DFT results

When Mn2Pd9In in P4/mmm is calculated with r²SCAN (remark: metallic, and in good metals electrons carry most of the heat), the bulk over shear modulus is 3.15, the longitudinal sound speed is 4.62 km/s, the transverse sound speed is 2.18 km/s, the mean sound speed is 2.46 km/s, the Debye temperature is 295 K and the minimum lattice thermal conductivity is 0.81 W/(m K).